compound & case & theory & remark & result \\
\hline
one N atom replacing one O atom in amorphous In-Ga-Zn oxide (In:Ga:Zn atomic ratio 2:3:1) & at an O site originally bonded to Ga at 1.83 Å, In at 2.01 Å, In at 2.33 Å, Fermi level at the conduction band minimum, against ½N2 and ½O2 & HISS & a learned potential made the glass; not checked against measurements, and a related check on crystals missed; a single hole may be bound too weakly; one site in one model & defect formation energy E^f[X^q] for q = 0 4.60 eV \\
Ta(CH3C(CH2)(CH3)N)(N(CH3)2)3 adsorbed on N-terminated ε-TaN(10-11) & - & r2SCAN+rVV10//rev-vdW-DF2 & the same calculation in rev-vdW-DF2 missed its lab check & formation energy relative to Ta(s), CH$_4$(g), NH$_3$(g) and H$_2$(g) 4.51 eV \\
SiHCl/PtSi(011), Si-terminated, axes b < a < c & - & RPBE//rev-vdW-DF2 & the same calculation in rev-vdW-DF2 missed its lab check & formation energy referenced to gas-phase SiH$_4$, HCl and H$_2$ -0.83 eV \\
CHCHCHCHCC on Mo(111) & - & RPBE//rev-vdW-DF2 & the same calculation in rev-vdW-DF2 missed its lab check & E$_f$ (vs. CH$_4$(g), H$_2$(g)) 6.84 eV \\